First-principles data

When Ti$_2$Ta$_4$Ga$_3$C$_3$ (titanium tantalum gallium carbide) [C2/c, monoclinic] is calculated with r²SCAN, the Ti–C nearest-neighbor distance is 2.14 Å, the Ta–C nearest-neighbor distance is 2.15 Å and the Ti–Ga nearest-neighbor distance is 2.78 Å. When L11 CoPt is calculated with r²SCAN, the Co–Pt nearest-neighbor distance is 2.64 Å. We ran r²SCAN+rVV10 on Li2SrCaBr6 [R3] and found that its Li–Br nearest-neighbor distance is 2.66 Å, its Ca–Br nearest-neighbor distance is 2.88 Å and its Sr–Br nearest-neighbor distance is 3.00 Å. When the V-Rh-Pt compound V$_3$Rh$_4$Pt [Pmma, orthorhombic] is calculated with r²SCAN, the V–Rh nearest-neighbor distance is 2.64 Å and the V–Pt nearest-neighbor distance is 2.65 Å. When PtAl3 [Cmcm] is calculated with r²SCAN, the Pt–Al nearest-neighbor distance is 2.53 Å. When NaBiCd$_2$O$_4$ (sodium bismuth cadmium oxide) [I$\bar{4}$m2, tetragonal] is calculated with r²SCAN, the Cd–O nearest-neighbor distance is 2.28 Å, the Bi–O nearest-neighbor distance is 2.36 Å and the Na–O nearest-neighbor distance is 2.39 Å. We ran r²SCAN+rVV10 on Fr$_2$KAt$_3$ [P$\bar{3}$m1, trigonal] and found that its K–At nearest-neighbor distance is 3.65 Å and its Fr–At nearest-neighbor distance is 3.96 Å. When the Pd-Pt-Sn compound Pd$_4$Pt$_5$Sn$_4$ [I4/m, tetragonal] is calculated with r²SCAN, the Pd–Sn nearest-neighbor distance is 2.67 Å and the Pt–Sn nearest-neighbor distance is 2.75 Å. We ran r²SCAN on CsLiHfS$_3$ (cesium lithium hafnium sulfide) [Cmcm, orthorhombic] and found that its Li–S nearest-neighbor distance is 2.32 Å, its Hf–S nearest-neighbor distance is 2.58 Å and its Cs–S nearest-neighbor distance is 3.51 Å. We ran r²SCAN on V$_3$AsO$_9$ [Cc, monoclinic] and found that its V–O nearest-neighbor distance is 1.58 Å and its As–O nearest-neighbor distance is 1.79 Å. When Ca2Co2O5 [Ima2] is calculated with r²SCAN+U, the Co–O nearest-neighbor distance is 1.80 Å and the Ca–O nearest-neighbor distance is 2.29 Å. We ran r²SCAN on the Sn-Bi compound Sn$_5$Bi [P6/mmm, hexagonal] and found that its Sn–Bi nearest-neighbor distance is 3.09 Å and its shortest Sn–Sn distance is 3.09 Å.